[r2SCAN meta-GGA] LuCu2O4 [C2/c] (remark: without LO-TO splitting): highest phonon wavenumber at q = 0 (without LO–TO splitting) = 662 cm⁻¹
[r2SCAN+rVV10] SrLaAgSe3 [Pnma] (remark: without LO-TO splitting): highest phonon wavenumber at q = 0 (without LO–TO splitting) = 199 cm⁻¹
[r2SCAN meta-GGA] LaIn3S6 [P21/m] (remark: without LO-TO splitting): highest phonon wavenumber at q = 0 (without LO–TO splitting) = 333 cm⁻¹
[r2SCAN meta-GGA] CsCuF4 [I4/mcm] (remark: has imaginary modes; without LO-TO splitting): highest phonon wavenumber at q = 0 (without LO–TO splitting) = 675 cm⁻¹
[r2SCAN+U] SrMn3(PO4)3 [Imma] (remark: without LO-TO splitting): highest phonon wavenumber at q = 0 (without LO–TO splitting) = 1117 cm⁻¹
[r2SCAN+U] SrV3O8 [C2/m] (remark: without LO-TO splitting): highest phonon wavenumber at q = 0 (without LO–TO splitting) = 964 cm⁻¹
[r2SCAN+U] GeVO4 [Cmmm] (remark: without LO-TO splitting): highest phonon wavenumber at q = 0 (without LO–TO splitting) = 829 cm⁻¹
[r2SCAN meta-GGA] BaNiSn3 [I4mm] (remark: without LO-TO splitting): highest phonon wavenumber at q = 0 (without LO–TO splitting) = 192 cm⁻¹
[r2SCAN+rVV10] ScH2Br [R-3m] (remark: without LO-TO splitting): highest phonon wavenumber at q = 0 (without LO–TO splitting) = 1268 cm⁻¹
[r2SCAN meta-GGA] Ba2Sr(BO3)2 [C2/m] (remark: without LO-TO splitting): highest phonon wavenumber at q = 0 (without LO–TO splitting) = 1230 cm⁻¹
[r2SCAN+rVV10] SrAu2SnSe4 [I222] (remark: without LO-TO splitting): highest phonon wavenumber at q = 0 (without LO–TO splitting) = 235 cm⁻¹
[r2SCAN+U] Mg7FeSi4O16 [P-1] (remark: without LO-TO splitting): highest phonon wavenumber at q = 0 (without LO–TO splitting) = 977 cm⁻¹